compound; system; functional; ¹⁷O A_iso [MHz]; anisotropic ¹⁷O hyperfine coupling constant b (A∥ = a + 2b) [MHz]; integrated spin magnetization in the atom's Voronoi volume [electrons]
monoclinic HfO2; Ba_Hf-Nb_Hf, charge -2, spin 1/2, about C1 symmetry, nucleus: O with 1 Hf at 1.99 Å, 1 Nb at 1.99 Å and 1 Ba at 2.55 Å, 1.99 Å from the atom with the most spin; DD-PBE0 on HSE06 geometries; 3.69; -5.58; 0.045